DFT results

Cr8Co3NiS16 in Pmm2, #25 by DFT-r2SCAN → avg. Bader vol. (Ni) 13.1 Å³, avg. Bader vol. (Co) 13.0 Å³, avg. Bader vol. (Cr) 9.5 Å³, avg. Bader vol. (S) 22.3 Å³
CrAgKBr6 in P312, #149 by DFT-HSE06 → highest Cr on-site moment magnitude within atom-centered spheres 3.02 Bohr magnetons, highest Ag on-site moment magnitude within atom-centered spheres 0.29 Bohr magnetons, highest Br on-site moment magnitude within atom-centered spheres 0.18 Bohr magnetons
Sn3Au in I-42m, #121, Mössbauer hyperfine parameters of 197Au by DFT-r2SCAN → Au Mössbauer ΔEQ 0.92 mm/s, main component Vzz of the EFG tensor at Au 8.49 ×10²¹ V/m², Au-site field-gradient asymmetry parameter 0.35
W2CuYO8 in P-1, #2, niobium-for-tungsten substitution (NbW) by r2SCAN with HSE06 band edges (remark: further charges may be stable) → (0/-) charge transition level above the VBM 0.71 eV, (0/-) charge transition level below the CBM 1.66 eV
B2 PrHg(100)/emplectite BiCuS2(001) interface by r2SCAN+rVV10 with HSE06 band edges (remark: this method failed a lab check: a barrier's change between two metals on one substrate; 4f levels left out) → n-type Schottky barrier 0.03 eV
MnLi5Br8 in Cmmm, #65 by r2SCAN + SOC → orbital contribution to the Mn magnetic moment with spins oriented along [−0.22 1 0] 0.037 Bohr magnetons, orbital magnetic moment of manganese with spins along c 0.025 Bohr magnetons
MnAsF2 in P21/m, #11 by DFT-HSE06 → highest Mn on-site moment magnitude within atom-centered spheres 4.27 Bohr magnetons, highest As on-site moment magnitude within atom-centered spheres 0.16 Bohr magnetons
Ruddlesden-Popper SrLa2Al2O7 in I4/mmm, N on O's site, site 4e at 0 0 0.3, in the growth that favours it most by r2SCAN with HSE06 band edges → formation energy at the VBM for charge state +2 -0.02 eV